[r2SCAN+rVV10] bare Ru(0001), band of the symmetric Ru-O stretch of O bonded to C and three Ru (mixed with the motion of the slab's own bonds; skeletal bend at Ru bonded to O and 9 Ru; one mode per cell) at the reacting site before the step OMe* → O* + CH3* (earlier: OMe is adsorbed alone), 1.0 nm² cell (remark: not checked against measurements): infrared intensity (per cell, field normal to the surface) = 0.8 km/mol
[r2SCAN ΔSCF] HfZrO4 [Pc, no. 7], vacancy-Y pair (Vac_O–Y_Hf), polar orthorhombic phase, Hf and Zr in alternate (001) planes, charge -1, on the O site with 2 Hf at 2.12 to 2.24 Å and 2 Zr at 2.15 to 2.26 Å, atom: Hf with 6 O at 2.04 to 2.28 Å, 2.3 Å from the defect (remark: such values missed their lab check, which had only other elements; the frozen core may make Hf's shifts 10 to 20% too large): core-level Hf 4f binding-energy shift (relative to the perfect crystal) = -0.76 eV, initial-state part of the Hf 4f shift (relative to the perfect crystal) = -0.41 eV, final-state (screening) part of the Hf 4f shift (relative to the perfect crystal) = -0.35 eV
[HSE06 on r2SCAN geometries] amorphous oxide of Ga and Zn in the atomic ratio 5:1, O atom (bonded to 3 Ga; 2.68 Å from the defect) at interstitial H (charge +1; as a hydroxyl; nearest metals Ga at 2.3 Å, Zn at 2.3 Å, Ga at 2.6 Å, Ga at 2.7 Å and Ga at 2.8 Å) (remark: such values missed their lab check; a learned potential made the glass; includes a lasting rearrangement of the glass): quadrupole coupling C_Q of ¹⁷O = 5.95 MHz
[r2SCAN+rVV10//rev-vdW-DF2] ScI3* → ScI2* + I* on Sc-precovered Al/Sc-terminated Al3Sc(111) (10.3 Sc/nm²), 1.16 nm² cell (remark: the same calculation in rev-vdW-DF2 missed its lab check on clean surfaces' barriers; an adsorbed state may be short-lived; it may split as it lands; the saddle has no imaginary mode on a rigid slab; the top lies below the separated reactants or products): activation barrier from the adsorbed reactant = -0.09 eV
[HSE06-D3(BJ)//r2SCAN+rVV10 with a ωB97M-V cluster correction] Br-terminated Ge(100)-(2×1) (one Br per dimer atom), etch step H(g) → H (on the site's neighbour Ge), with the surface's Ge-Ge parted (the first reaction of H• near the Ge-Ge back bond of (*Ge)2(*GeBr)GeBr), 1.28 nm² cell (remark: not checked against measurements): adsorption energy before reaction (negative if bound) = -0.03 eV, reaction energy (from the separated reactants to the product) = -1.05 eV
[rev-vdW-DF2] Al(CH3CH(CH2)CH3)2Cl adsorbed on Al/Cu-terminated η2-CuAl(001) (axes b < c < a): shortest bond from adsorbate Al to surface Cu = 2.49 Å, shortest bond from adsorbate Al to surface Al = 3.10 Å, shortest bond from adsorbate Cl to surface Al = 2.33 Å, Al-C bond length within the adsorbate = 2.00 Å, C-C bond length within the adsorbate = 1.53 Å, Al-Cl bond length within the adsorbate = 2.41 Å
[PBEsol] Al [Fm-3m], Sb on Al's site at the 1/2⟨110⟩ 60° dislocation, Burgers vector 1/2⟨110⟩, line along ⟨110⟩, glide plane (111), one defect per 8.5 Å of line: distance from Sb to its nearest atom (at the core) = 2.84 Å, Löwdin charge of Sb (at the core) = 0.30 e, distance of its best site from the core's centre = 1.4 Å, excess Voronoi volume of its best site in the clean core = 7.1 %
[r2SCAN ΔSCF on r2SCAN+rVV10 geometries] α-cristobalite SiO2(101) with 4.9 single silanols per nm², surface O atom (bonded to Si, and to Ge of the adsorbate; 0.3 Å below the adsorbate-free surface's top heavy atom) beside the adsorbed product of the step O-GeH3* + O3 → O-GeH2(OOOH)* (earlier: Ge2H6 binds at O-H and loses GeH3 as GeH4; GeH3 = germyl), coverage 0.61 per nm² (remark: its lab check passed, but had no case like this; the product may have lower forms): core-level O 1s binding energy (from the vacuum level of the adsorbate-free surface, calibrated to one measured line) = 537.60 eV, core-level O 1s binding-energy shift (relative to the substrate's own line) = -0.37 eV, initial-state part of the O 1s shift (relative to the substrate's own line) = -0.05 eV, final-state (screening) part of the O 1s shift (relative to the substrate's own line) = -0.32 eV
[PBE0-D3(BJ)//ωB97X-D3(BJ)] Cr⁻ formation from gaseous Cr(C6H6) by electron attachment with loss of neutral C6H6 (remark: not checked against measurements): thermochemical threshold energy at 0 K = -0.12 eV
[PBEsol] polar orthorhombic (Pca21) ZrO2, (101) film at -1% biaxial strain, uniform polarization reversal with the polar and spacer layers swapping roles (remark: not checked against measurements; another path to the same state is lower): switching barrier = 56.9 meV per formula unit
[binary-encounter-Bethe (BEB) theory on G0W0 levels//ωB97X-D3(BJ)] gaseous SeI2, name: selenium diiodide (remark: not checked against measurements): electron-impact ionization rate coefficient (Maxwellian electrons, kT = 2 eV) = 9.9e-16 m³/s, electron-impact ionization rate coefficient (Maxwellian electrons, kT = 3 eV) = 6.6e-15 m³/s, electron-impact ionization rate coefficient (Maxwellian electrons, kT = 5 eV) = 3.5e-14 m³/s, electron-impact ionization rate coefficient (Maxwellian electrons, kT = 10 eV) = 1.5e-13 m³/s
[ωB97X-D3(BJ)] the gas-phase ligand exchange ScH2Cl + BH3 → ScH3 + BH2Cl: reaction entropy at 298 K and 1 bar = -0.9 J/(mol K), zero-point contribution to the reaction enthalpy = -4.9 kJ/mol
[PBE0-D3(BJ)//ωB97X-D3(BJ)] the gas-phase abstraction GeH4 + CF3 → GeH3 + CHF3 (remark: the same calculation in ωB97M-V missed its lab check on activation energies): activation enthalpy at 298 K (from separated reactants, doublet path) = 0.7 kJ/mol
[PBE0-D3(BJ)//ωB97X-D3(BJ)] gas-phase ion-pair formation e⁻ + SnH3(hmds) → SnH3⁻ + hmds⁺ (rearranged) + e⁻, hmds: bis(trimethylsilyl)amido (remark: not checked against measurements): thermochemical threshold energy at 0 K = 7.07 eV
[ωB97M-V/C-PCM//B3LYP-D4] cleavage of the Si-N bond in Si(NH2)2(OH)-N(SiH3)2 (Si3N4 cluster model) by aqueous HF in the presence of HCl, 3 further explicit waters, etchant at 1 mol/L, its parts already together, associative path (remark: this method missed its lab check; the change with temperature is unreliable; probably overstates the barrier, as another protonated group would leave first; ωB97M-V's Si-N barriers are far below those from measured etch rates): log10 of the Eyring rate per bond in s⁻¹ (80 °C, 1 mol/L of preassociated etchant) = 3.6
[HSE06 on r2SCAN geometries] amorphous oxide of In and Zn in the atomic ratio 5:1, In atom (bonded to 5 O at 2.10 to 2.21 Å), defect-free, quenched sample 3 (remark: such values missed their lab check, which had only other elements; a learned potential made the glass): quadrupole coupling C_Q of ¹¹⁵In = 167 MHz
[r2SCAN] monoclinic HfO2, vacancy-S pair (Vac_O–S_O), on the O site with 3 Hf neighbours at a mean 2.08 Å and the O site with 3 Hf neighbours at a mean 2.08 Å, net spin 1 μB at charge -1 and 0 μB at charge -2 (remark: it has rearranged away from the named sites; one charge is never the lowest (negative U); the host also self-traps holes; such energies were too low in their lab check): vertical emission energy if radiative (hole capture at charge -2) = 3.84 eV
[DD-PBE0 on HSE06 geometries] cubic Y2O3 [Ia-3, no. 206], Ge-F pair (Ge_Y–F_O), charge -1, spin 1/2, on the Y site with 6 O at a mean 2.28 Å, about C1 symmetry, nucleus: O with 1 Ge at 1.89 Å and 3 Y at 2.25 to 2.40 Å, 1.89 Å from the atom with the most spin: isotropic ¹⁷O hyperfine coupling a = -2.87 MHz, axial ¹⁷O hyperfine coupling b (A∥ = a + 2b) = -6.71 MHz, quadrupole coupling eQVzz/h of ¹⁷O = -2.94 MHz, net spin on the atom (in its Voronoi cell) = 0.051 electrons
[RPBE on rescaled r2SCAN geometries] OsSi [Pm-3m], free-standing 3.09 nm thick (100) film, 21 atomic layers, both faces Si-terminated, 300 K, current along [011] (remark: not checked against measurements; functionals differ widely on its moments): ballistic conductance per width = 19.5 G₀/nm, ballistic conductance per cross-sectional area = 0.484 ×10¹⁵ S/m², ratio to the bulk's ballistic conductance per area = 1.01, ratio to the bulk's conductivity (at the same constant relaxation time) = 0.700
[ωB97M-V//ωB97X-D3(BJ)] pre-reaction complex of the gas-phase ligand exchange HfH2Cl2 + AlH3 → HfH3Cl + AlH2Cl, singlet (remark: not checked against measurements): enthalpy at 298 K relative to the separated reactants = -164.5 kJ/mol
[B3LYP-D4/C-PCM] the third intermediate in the aqueous cleavage of the Si-O bond of Si-OH at a corner of the cube Si8O12, whose other corners bear H (a cluster model of SiO2) by water, 3 further explicit waters, in pure water, associative path; at this point: adduct: Si-O distance (bond to the leaving group) = 1.960 Å
[r2SCAN ΔSCF] 4H-SiC [P6_3mc, no. 186], P-Mg pair (P_C–Mg_Si), 4H polytype, charge -1, on the C site with 4 Si at 1.89 Å and the Si site with 4 C at 1.88 to 1.89 Å, atom: Si with 3 C at 1.86 to 1.88 Å and 1 P at 2.12 Å, 2.1 Å from the defect (remark: such values missed their lab check; the frozen core may make Si's shifts 10 to 20% too large): core-level Si 2p binding-energy shift (relative to the same site in the perfect crystal) = -0.47 eV, core-level Si 2p binding-energy shift (relative to the mean over Si's sites in the perfect crystal) = -0.46 eV, initial-state part of the Si 2p shift (relative to the same site in the perfect crystal) = -0.39 eV, final-state (screening) part of the Si 2p shift (relative to the same site in the perfect crystal) = -0.08 eV
[ωB97X-D3(BJ)] product complex of the gas-phase abstraction Ru(EtCp)(dmpd) + F → Ru(cyclo[C(CHCH3)CHCHCHCH])(dmpd) + HF, doublet; dmpd: 2,4-dimethylpentadienyl: C-H distance (bond that the reaction breaks) = 3.07 Å, C-H Mayer bond order (bond that the reaction breaks) = 0.00, F-H distance (bond that the reaction forms) = 0.95 Å, F-H Mayer bond order (bond that the reaction forms) = 0.87
[binary-encounter-Bethe (BEB) theory on G0W0 levels//ωB97X-D3(BJ)] gaseous Rh(C4H6), name: (butadiene)rhodium (remark: not checked against measurements): peak total electron-impact ionization cross section = 19.7 Å², electron energy at the peak of the ionization cross section = 69 eV